According to DFT (PBEsol), tetragonal GaHf₂TaO₈ [I4̄2m] has a crystal density of 9.71 g/cm3 and an energy above the convex hull of competing phases of 47 meV/atom.

At the r²SCAN+U level, ZnMoO2 [P42/mmc] shows a formation energy from the elements of -1.52 eV/atom.

At the r2SCAN meta-GGA level, tetragonal cesium aluminate (CsAlO₂) [I4₁/amd] shows a formation energy from the elements of -2.66 eV/atom.

At the a photodiode's simulation (drift-diffusion, with HSE06's gap and AMSET on r²SCAN's bands) level, LuYInSbO7 [Imma] (wavelength: 248, thickness: 2000, diameter: 50, bias: 3, gap: HSE06, bands: semilocal) shows a photodiode cut-off frequency of 3.66 GHz, a photodiode quantum efficiency (QE) at 248 nm of 100 %, an efficiency-bandwidth product of 3.66 GHz and a photodiode saturation current density of 548.6 A/cm².

At the HSE06 hybrid DFT level, tetragonal Zn₂BeSe₂Br₂ [P4̄2₁m] shows a net spin moment of 0.00 μB/atom.

According to r²SCAN+rVV10, RbCu2TaTe4 [Ama2] has a net spin moment of 0.00 μB/atom.

At the r²SCAN+rVV10 level, orthorhombic HfSnS₃ [Pnma] shows a formation energy from the elements of -1.30 eV/atom.

At the HSE06 hybrid DFT level, tetragonal Cu₃Hg₂Ga₃Sn₄Te₁₆ [P4̄] shows an average volume per atom of 33.0 Å³ per atom.